DFT results

ZnO(10$\bar{1}$0) (wurtzite structure) with a Ni(111) overlayer by r2SCAN+rVV10 => equilibrium interfacial distance d$_0$ 2.00 Å
Sc(0001) on IrO2(100) (rutile structure) by r2SCAN+rVV10 (remark: the interface didn't stay intact) => equilibrium interfacial distance d$_0$ -3.10 Å
AlN(11$\bar{2}$0) (wurtzite structure) with a Li(110) overlayer by r2SCAN+rVV10 => equilibrium interfacial distance d$_0$ 1.60 Å
LaScO$_3$(100) (orthorhombic perovskite structure) with a TiN(001) overlayer by r2SCAN+rVV10 => equilibrium interfacial distance d$_0$ 2.00 Å
Cu(001) on Hf-ended SrHfO3(101) (orthorhombic perovskite structure) by r2SCAN+rVV10 => equilibrium interfacial distance d$_0$ 2.13 Å
Tl(0001) on Ca-ended CaSnO3(010) (orthorhombic perovskite structure) by r2SCAN+rVV10 => equilibrium interfacial distance d$_0$ 2.79 Å
MgWO$_4$($\bar{1}$11) (wolframite structure) with an Au(001) overlayer by r2SCAN+rVV10 => equilibrium interfacial distance d$_0$ 2.27 Å
SiC(11$\bar{2}$0) (4H structure) with an Al(111) overlayer by r2SCAN+rVV10 => equilibrium interfacial distance d$_0$ 2.16 Å